RbK₃Tl₄Br₈ [R-3m] / r2SCAN+rVV10 / mh (∥ ab) 3.3 m_e / mh* (∥ c) 1.5 m_e
Ba₂Ce₃O₈ [C2/m] / r2SCAN / hole mass along the b-axis 5.5 m_e / hole effective mass at 10° from [10−1] 6.3 m_e / effective mass of holes at 30° to the ab-plane normal 10 m_e
Li₃B₅O₈(OH)₂ [P4₁2₁2] / r2SCAN / mh (∥ ab) 21 m_e / mh* (∥ c) 39 m_e
K2Te2 [P-62m] / r2SCAN+rVV10 / mh (∥ ab) 2.1 m_e / mh* (∥ c) 0.63 m_e
Na3Ni2SnO6 [P-1] / r2SCAN+U / hole effective mass at 4° from [1−10] 1.9 m_e / hole effective mass at 4° from [110] 7.8 m_e / effective mass of holes at 2° to the ab-plane normal 33 m_e
BaBeCl₄ [P2₁/m] / r2SCAN+rVV10 / hole effective mass at 5° from [10−1] 2.7 m_e / hole effective mass at 4° from [101] 3.4 m_e / hole mass along the b-axis 7.2 m_e
RbCdBe₂F₈ [C2/m] / r2SCAN / hole mass along the b-axis 1.3 m_e / out-of-plane hole effective mass (⊥ ab) 7.2 m_e
AcGaSe₂ [P2₁/m] / r2SCAN+rVV10 / effective mass of holes at 2° to the ab-plane normal 0.55 m_e / hole mass along the b-axis 0.80 m_e / hole effective mass at 2° from the a axis 0.91 m_e
Fe₂V₂O₇ [C2/m] / r2SCAN+U / hole mass along the b-axis 4.3 m_e / mh* (∥ a) 6.2 m_e
RbCoBr₂F [P2₁/m] / r2SCAN+U+rVV10 / hole mass along the b-axis 4.4 m_e / mh* (∥ c) 13 m_e
SrLa₂F₈ [Cm] / r2SCAN / hole effective mass at 9° from the a axis 1.2 m_e / effective mass of holes at 9° to the ab-plane normal 5.9 m_e
EuCm3(PO4)4 [Cm] / r2SCAN / hole effective mass at 11° from [101] 11 m_e / hole effective mass at 11° from [10−1] 36 m_e
FrAgNpSe3 [Cmcm] / r2SCAN+rVV10 / mh* (∥ a) 1.1 m_e / mh* (∥ c) 3.2 m_e / hole mass along the b-axis 27 m_e
Fr₂Sr₂BiSb [P4mm] / r2SCAN+rVV10 / mh (∥ ab) 3.1 m_e / mh* (∥ c) 0.59 m_e
Cs₆O₂BrCl [R3] / r2SCAN+rVV10 / mh (∥ ab) 2.2 m_e / mh* (∥ c) 2.4 m_e
Ra₂AcBiO₆ [R-3] / r2SCAN / mh (∥ ab) 1.4 m_e / mh* (∥ c) 1.4 m_e